## monoclinic InBiS4 (#13)
AK13 results
calculated smallest direct gap: 0.747 eV

## tetragonal Zn2CdHgSe4 (#121)
MS-PBEl results
formation energy: -0.50 eV per atom

## rhombohedral GeSb2Se2Te2 (#166), +2% isotropic strain within the (10-10) plane
optPBE-vdW results
density of states within about 0.2 eV of the Fermi level: 0.108 states/eV per atom
energy relative to the unstrained cell: 5.238 meV/atom
mean in-plane stress, positive in tension: 1.424 GPa

## SrCaPb2O6 (Pmc21)
HSE results
electron effective mass: 0.42 electron masses

## Y2AuZnSi2 (P-6m2)
HSE results
formation energy: -0.78 eV per atom

## orthorhombic TiNbMo (#74)
GGA-PBEsol results
bulk modulus: 178 GPa

## GaAl4PSb4 (R3m), +1% biaxial strain in the (0001) plane
r2SCAN+SOC results
energy relative to the unstrained cell: 2.204 meV/atom
mean in-plane stress, positive in tension: 1.268 GPa

## rhombohedral GaAl2B2As5 (#160)
GGA-PBEsol results
formation energy: -0.03 eV per atom

## trigonal SrMgCu2Si2 (#164)
PET-OMat-S (machine-learned potential) results
remark: without LO-TO splitting
highest zone-center phonon: 291 cm⁻¹

## monoclinic NiCu2Sn4 (#12)
HSE results
calculated band gap: 0.00 eV

## monoclinic Sr5MgO6 (#12), +2% isotropic strain within the (100) plane
r2SCAN+D3(BJ)-ATM results
remark: without LO-TO splitting
highest zone-center phonon: 456 cm⁻¹

## orthorhombic SrMg3O4 (#65)
r²SCAN results
elastic Debye temperature: 666.0 K

## MnGa2SO3 (P1)
HSE results
remark: not the ground state
density: 4.236 g/cm³
mean distance to the nearest neighbour: 1.936 Å
lattice constant a: 4.729 Å
lattice constant b: 5.133 Å
lattice constant c: 5.367 Å
mean distance from S to its 3 nearest neighbours: 2.356 Å

## orthorhombic Mo5Pt (#65)
HISS results
volume: 15.3 Å³ per atom

## tetragonal Cs2GeCl5Br (#107)
PET-OMat-S (machine-learned potential) results
volume: 34.0 Å³ per atom

## rhombohedral HgGeCl6 (#148)
GGA-PBEsol results
hole mass (harmonic mean over directions): 1.447 m_e
shear modulus (Hill average): 5.39 GPa
Young's modulus (Hill average): 15.12 GPa
elastic constant C11: 32.60 GPa
elastic constant C12: 18.38 GPa